Calculations on calcium tin selenide (CaSn₄Se₅) [R3̄m, no. 166] with r2SCAN+rVV10 yield a formation energy of -0.8 eV/atom.
Calculations on cobalt ruthenium boride (CoRu₂B) [Pnma, no. 62] with r2SCAN meta-GGA yield a formation energy of -0.1 eV/atom.
Calculations on barium yttrium cobalt oxide (Ba₂YCoO₅) [P2₁/c, no. 14] with r2SCAN+U yield a formation energy of -2.8 eV/atom.
With r2SCAN meta-GGA, we obtain for AlSrGeBO₆ [P2₁/c, no. 14] a formation energy of -2.7 eV/atom.
With r2SCAN meta-GGA, we obtain for Ta2W3Sn2 [I4/mmm] a formation energy of 0.1 eV/atom.
With r2SCAN meta-GGA, we obtain for WTaCN [Pmm2, no. 25] a formation energy of -0.7 eV/atom.
With r2SCAN meta-GGA, we obtain for scandium aluminum nitride (ScAl₄N₅) [Cmc2₁, no. 36] (nonmagnetic calculation) a formation energy of -1.7 eV/atom.
With r2SCAN meta-GGA, we obtain for magnesium rhenium carbide (Mg₂ReC₂) [Pnma, no. 62] a formation energy of 0.2 eV/atom.
As measured, YCl3 (C2/m) has a formation enthalpy of -1000 kJ/mol (single crystal, 298 K). With r2SCAN meta-GGA, we obtain for yttrium trichloride (YCl₃) [R3̄c, no. 167] a formation energy of -2.6 eV/atom.
With r2SCAN+rVV10, we obtain for Ba₂GeSb₄S₁₀ [P4₂/mbc, no. 135] a formation energy of -0.9 eV/atom.
With r2SCAN+U, we obtain for La2Cu2O5 [Pbam] a formation energy of -2.5 eV/atom.
With r2SCAN meta-GGA, we obtain for Nb₁₂Ge₃Sb [Cmmm, no. 65] a formation energy of -0.3 eV/atom.
Calculations on intermetallic Sc₂Cu₂In [P4/mbm, no. 127] with r2SCAN meta-GGA yield a formation energy of -0.4 eV/atom.
With r2SCAN+rVV10, we obtain for Ge₄O₃F₉ [R3, no. 146] a formation energy of -2.2 eV/atom.
With HSE06 hybrid DFT, we obtain for beryllium platinum sulfide (Be₂PtS₃) [P4̄m2, no. 115] a formation energy of -1.0 eV/atom.
Calculations on lithium gallium titanium oxide (LiGaTi₂O₆) [C2/m, no. 12] with r2SCAN meta-GGA yield a formation energy of -2.8 eV/atom.